[r²SCAN+rVV10] Sn₄Ni₂Co (001) in #12, t_film = 10.0 Å (remark: doubtful: it includes the strain energy of another functional's geometry): surface energy per unit area = 1.15 J/m²
[DFT-r2SCAN] thallium chloride (001) in #225, t_film = 15.8 Å: surface energy per unit area = 0.10 J/m²
[DFT-PBEsol] Sr2CN2F2 in P-3m1, (11-20) surface, 6.0 Å film: surface energy per unit area = 0.58 J/m²
[DFT-r2SCAN] VBaF₆ (11-20) in #166, t_film = 3.7 Å: surface energy per unit area = 0.31 J/m²
[MACE-MPA-0 (machine-learned potential)] AlZnZr₂ (010) in #38, t_film = 8.4 Å: surface energy per unit area = 1.60 J/m²
[DFT-PBEsol] Sn2Si3C4Ge in Imm2, (010) surface, 6.9 Å film: surface energy per unit area = 1.34 J/m²
[DFT-HSE06] Nb11W in Immm, (001) surface, 4.9 Å film (remark: doubtful: it includes the strain energy of another functional's geometry): surface energy per unit area = 2.36 J/m²
[DFT-r2SCAN] AuAg2In in P-3m1, (11-20) surface, 9.1 Å film: surface energy per unit area = 0.61 J/m²
[DFT-HSE06] La8Ag2Al in C2/m, (110) surface, 4.9 Å film (remark: doubtful: it includes the strain energy of another functional's geometry): surface energy per unit area = 0.77 J/m²
[DFT-r2SCAN] Mn₂HoSi₂ (100) in #139, t_film = 3.8 Å (remark: doubtful: the cell isn't fully relaxed): surface energy per unit area = 1.83 J/m²
[DFT (LDA)] Sb5Se5S2 in C2/m, (100) surface, 13.1 Å film (remark: doubtful: it includes the strain energy of another functional's geometry): surface energy per unit area = 0.44 J/m²
[r²SCAN+rVV10] MoScC₂ (11-20) in #194, t_film = 7.8 Å: surface energy per unit area = 3.04 J/m²
[r²SCAN+SOC] HgGeSb2 in I-42d, (110) surface, 11.2 Å film (remark: doubtful: it includes the strain energy of another functional's geometry): surface energy per unit area = 0.43 J/m²
[HISS] In₂Ca₂SrGe (010) in #63, t_film = 5.8 Å (remark: doubtful: it includes the strain energy of another functional's geometry): surface energy per unit area = 0.42 J/m²
[DFT-HSE06] InSc₂N₃ (010) in #59, t_film = 4.5 Å: surface energy per unit area = 1.09 J/m²
[DFT-r2SCAN] Ni₄Pd₅ (001) in #71, t_film = 10.8 Å: surface energy per unit area = 2.14 J/m²